When Be4Se3S (P-43m) is calculated with optB88-vdW, the energy of mixing from BeSe and BeS in the F-43m structure is 12.91 meV/atom.
We ran optB88-vdW on cubic ordered BeSe0.25S0.75 (P-43m) and found that its energy of mixing from BeSe and BeS in the F-43m structure is 12.31 meV/atom.